1. CoNi7 [Fm-3m]: r2SCAN (remark: doubtful: it includes the strain energy of another functional's geometry) energy of mixing from Ni and Co in the Fm-3m structure 2.607 meV/atom